{"compound": "amorphous HfO2 with 6.7 OH per nm²", "system": "reaction O-H* + Hf(OiPr)4 → O-Hf(OiPr)3* + iPrOH (Hf(OiPr)4 = tetraisopropoxohafnium) at a full inhibitor layer of bis(dimethylamino)dimethylsilane (bound by SiMe2(NMe2)2 + H* → SiC4H12N* + C2H7N; 1.7 per nm²), 1.19 nm² cell", "method": "rev-vdW-DF2//r²SCAN+rVV10", "remark": "not checked against measurements; a surface atom is drawn up, over an unknown barrier; one patch of a glass that a learned potential made", "reaction energy (from the separated reactants to the adsorbed products) [eV]": -0.19, "reaction energy (from the separated reactants to the separated products) [eV]": 0.42}